Crystal & Space group & System & Method & Net spin on all the In atoms [electrons] & Net spin on all the O atoms [electrons] & Net spin on all the Pd atoms [electrons] \\
\hline
bixbyite diindium trioxide & Ia3̄, #206 & substitutional palladium impurity at the indium site, charge 0, spin 1/2, on the In site with 6 O at a mean 2.18 Å, about Ci symmetry & PBEsol on HSE06 geometries & 0.02 & 0.43 & 0.55 \\